Calculated properties

Compound, Space group, System, Functional, Remark, Result
rhombohedral Nb7TaLi8O24, R3, Ti atom occupying a Ta lattice site, r2SCAN with HSE06 band edges, further charges may be stable, transition level above valence band (+3/+2) 1.04 eV; transition level below conduction band (+3/+2) 3.99 eV; transition level below conduction band (+2/-1) 3.79 eV
cubic BAs, F-43m, interstitial Li, HSE06 hybrid DFT, -, transition level above valence band (+1/0) 1.79 eV; transition level below conduction band (+1/0) 0.04 eV